1. low-density amorphous InGaZnO4 (5.24 g/cm³), Zn atom (with a share of the trapped electrons; neighbours O at 1.95, 1.99 and 2.03 Å; nearest metal Ga at 2.47 Å; 1.5 Å from the defect) at an O vacancy holding one H (charge -1; as H on metal; the missing O was bonded to 2 Ga and 1 Zn; nearest metals Zn at 1.5 Å, Ga at 1.7 Å, Ga at 2.1 Å, In at 3.3 Å and In at 3.8 Å): r2SCAN ΔSCF (remark: not checked against measurements; a learned potential made the glass; metals trap two of the electrons, and in HSE06 such forms are almost never as stable as charge +1; without the cell's charged background, about 0.2 eV higher per unit of positive charge) Zn 2p chemical shift in binding energy, referenced to the average of all Zn sites in the defect-free film -0.43 eV